hexagonal Cu2Ga2LuZr in P-6m2, no. 187; DFT-r2SCAN (remark: doubtful: two programs disagree under PBEsol); unscreened plasma energy averaged over polarisation directions: 3.296 eV; Drude ħω_p (c-axis component): 3.504 eV; ρ0λ averaged over transport directions: 13.19 10⁻¹⁶ Ω m²; ρ0 × λ (∥ c): 9.862 10⁻¹⁶ Ω m²
rhombohedral CsO3RbSn2 in R-3m, no. 166, (10-10) plane strained biaxially by -2.4%, remaining dimensions unchanged; DFT-HSE06; lowest ω_opt(Γ) (< 0 if imaginary): 49.44 cm^-1
hexagonal CuScSn in P63mc, no. 186; DFT-r2SCAN; ΔHf: -0.6 eV atom⁻¹
monoclinic Br2Cl4Cs2Th in C2/m, no. 12; SCAN+rVV10; V/N: 34 A^3/atom
monoclinic HgNO2 in P21/c, no. 14, at a pressure of 3 GPa; HSE06+D3(BJ); theoretical electronic band gap: 3.1 eV
monoclinic BrI2InSn in Cm, no. 8; DFT-r2SCAN; V/N: 41 A^3/atom
tetragonal LaOsSi3 in I4mm, no. 107, constrained to the LaFeSi3 lattice; LAK; mean density of states in a window of roughly ±0.2 eV centred on EF: 0.344 states/eV per atom
rhombohedral AlIn6P7 in R3m, no. 160; DFT-HSE06; theoretical electronic band gap: 1.6 eV